Calculated properties

Within DD-PBE0 on HSE06 geometries, a pair made of H at an interstitial site and a vanadium substitutional on Si in 4H-silicon carbide (4H polytype, charge -1, spin 1/2, on the hexagonal site of Si, about Cs symmetry, nucleus: Si with 4 C at 1.87 to 1.92 Å and 1 H at 1.92 Å, 2.98 Å from the atom with the most spin, mean of 2 alike) (remark: a mean over unlike nuclei or directions) is found to have a Voronoi atomic spin population ρ of 0.008 electrons.
Within HSE, a pair made of an O monovacancy and a S substitutional on O in m-hafnium oxide (charge +1, spin 1/2, on the O site with 3 Hf at a mean 2.08 Å and the O site with 3 Hf at a mean 2.08 Å, about C1 symmetry, nucleus: Hf with 6 O at 2.03 to 2.28 Å and 1 S at 2.50 Å, 5.95 Å from the atom with the most spin) is found to have a Voronoi atomic spin population ρ of 0.025 electrons, an atomic s spin population ρ_s (PAW sphere) of 0.001 electrons, a net p-electron spin within the atom's projector augmented-wave sphere of 0.002 electrons and an atomic d spin population ρ_d (PAW sphere) of 0.016 electrons.